First-principles data

We ran DFT-r2SCAN on ordered Cu₂ZnSn₀.₅Ge₀.₅Se₄ (Amm2, orthorhombic) and found that its energy of mixing from Cu2ZnSnSe4 and Cu2ZnGeSe4 in the I-42m structure is 3.545 meV/atom.